DFT results

Task: estimate the PBEsol result for Sc5Sb3PSe in Cm.
Answer: volume 22.2 Å³/atom

Q: What does LDA give for Ba2MnN4 in Fmmm (remark: doubtful)?
A: The density of states within about 0.4 eV of the Fermi level is 0.893 states/eV per atom, the spin polarisation near the Fermi level is -41.90 % and the largest spin moment on one atom is 1.229 μB.

Q: What does mBEEF give for the (11-20) surface of KTlCl2 in R3m (t_film = 6.5 Å)?
A: The ionization energy is 6.12 eV.

Q: What does HSE06 give for ScGaAl2N4 in Cmmm?
A: The theoretical widest gap near the Fermi level is 3.473 eV and the theoretical gap between filled and empty levels is 3.473 eV.

Task: estimate the AM05 result for the (100) surface of RhAg2F8 in C2/m (t_film = 14.5 Å).
Answer: theoretical band gap 0.00 eV

Task: estimate the mBEEF result for the (110) surface of TiTaNbRh in P4mm (t_film = 4.5 Å).
Answer: density of states within about 0.2 eV of the Fermi level 1.049 states/eV per atom

Task: estimate the r2SCAN+SOC result for a neutral La vacancy in LaYBC2 in I4mm (25-atom cell, from the pure elements).
Answer: formation energy 3.07 eV

Q: What does PBEsol give for Fe substituting for Sn in A15 Nb3Sn in Pm-3n (1 in 8)?
A: The density of states within about 0.4 eV of the Fermi level is 1.082 states/eV per atom, the net spin moment of the cell is 0.062 μB and the spin polarisation near the Fermi level is 4.66 %.

Q: What does r2SCAN give for Y3LuS4Te2 in C2?
A: The bulk modulus is 51 GPa.

Q: What does HSE06 give for a substitutional silicon impurity at the nitrogen site (next to 3 Ga and 1 In) in InGa3N3As in Cm (1-in-12 replacement) (remark: doubtful: it includes the strain energy of another functional's geometry)?
A: The substitution energy is 1.47 eV.

Task: estimate the PBEsol result for LaZnAsN in P63mc.
Answer: elastic constant C33 71.48 GPa, elastic constant C44 34.35 GPa, Poisson's ratio (Hill average) 0.355, longitudinal speed of sound in a polycrystal 4.152 km/s, transverse speed of sound in a polycrystal 1.966 km/s and elastic Debye temperature 243.5 K

Q: What does rev-vdW-DF2 give for CuAl7 in P4/mmm (remark: doubtful)?
A: The density of states within about 0.4 eV of the Fermi level is 0.351 states/eV per atom.

Q: What does LDA+U give for the (001) surface of YFeF6 in Fm-3m (t_film = 8.2 Å)?
A: The ionization energy is 8.90 eV.

Task: estimate the LDA result for Ca2PdAu in Fm-3m.
Answer: density of states within about 0.2 eV of the Fermi level 0.467 states/eV per atom and mean Fermi velocity 6.848 10⁵ m/s

Q: What does HSE06 give for the (11-20) surface of SrAgP in P63/mmc (8.7 Å film)?
A: The surface energy is 0.88 J/m2.

Task: estimate the PBEsol result for GaGe2Sb in I-42d.
Answer: elastic Debye temperature 280.8 K

Task: estimate the r2SCAN result for Ru substituting for Si in Co3Si in P63/mmc (1 in 6).
Answer: density of states within about 0.4 eV of the Fermi level 1.165 states/eV per atom

Q: What does WC give for a sheet of Mo2SeTe3 in P2/m (2 layers)?
A: The ionization energy is 5.09 eV.

Q: What does r2SCAN give for Al substituting for In in rock-salt InP in Fm-3m (1 in 16)?
A: The lattice constant a is 5.468 Å, the mean distance from the doped site to its 6 nearest neighbours is 2.596 Å and the change in volume per atom is -1.302 %.

Q: What does LDA give for the (110) surface of Cs2RbScF6 in Fm-3m (t_film = 9.9 Å) (remark: doubtful: it includes the strain energy of another functional's geometry)?
A: The surface energy is 0.38 J/m2.

Q: What does r2SCAN give for Zn6S2TeSe3 in P1?
A: The volume is 22.5 Å³/atom.

Q: What does PET-OMat-S (machine-learned potential) give for the (101) surface of Ti2Cr in I4/mmm (t_film = 8.7 Å)?
A: The surface energy is 2.31 J/m2.

Q: What does mBEEF give for BaAg5Zn2 in Immm (remark: doubtful: it includes the strain energy of another functional's geometry)?
A: The formation energy is -0.13 eV/atom.

Q: What does PBEsol give for Ti5Ni3 in P4/mmm?
A: The density of states within about 0.4 eV of the Fermi level is 1.078 states/eV per atom.

Q: What does r2SCAN+SOC give for the (100) surface of BaPdP in I41md (t_film = 6.6 Å)?
A: The density of states within about 0.2 eV of the Fermi level is 0.836 states/eV per atom.

Q: What does PET-OMat-S (machine-learned potential) give for a neutral lanthanum vacancy (site 4 of 4) in La9ScSn2 in P4/mmm (supercell size: 24 atoms, reference: pure elements)?
A: The formation energy is 1.21 eV.

Q: What does LDA give for the (11-20) surface of TlCdInBr6 in P312 (14.0 Å film) (remark: doubtful: it includes the strain energy of another functional's geometry)?
A: The surface energy is 0.23 J/m2.

Task: estimate the vdW-DF2 result for a substitutional oxygen impurity at the nitrogen site (site 4 of 6) in HfZr4MoN6 in P3m1 (1-in-24 replacement).
Answer: density of states within about 0.4 eV of the Fermi level 0.442 states/eV per atom

Q: What does HSE06 give for a (110) surface slab of NbWMo (film thickness ca. 8 Å, Miller–Bravais indices {10-10} in the hexagonal parent, Co substitution at the outermost W positions)?
A: The theoretical band gap is 0.00 eV.

Q: What does MACE-MPA-0 (machine-learned potential) give for SrCaTi2O6 in I-42m?
A: The volume is 11.9 Å³/atom.

Q: What does PBEsol give for Ra2PdO3 in Immm?
A: The density of states within about 0.4 eV of the Fermi level is 0.212 states/eV per atom.

Q: What does PBEsol give for a substitutional silicon impurity at the indium site in Ba3In2P4 in C2/c (1-in-8 replacement)?
A: The substitution energy is 0.71 eV.